When rhombohedral PbSrSSe in R3m, no. 160 is calculated with DFT (LDA), the hole mass (harmonic mean over directions) is 0.311 m_e, the shear modulus (Hill average) is 32.11 GPa, the Young's modulus (Hill average) is 81.19 GPa, the elastic constant C11 is 96.86 GPa and the elastic constant C12 is 29.65 GPa.
When monoclinic HgCN2 in P2_1/c, no. 14 (at 2 gigapascals) is calculated with rev-vdW-DF2, the hole mass (harmonic mean over directions) is 0.996 m_e.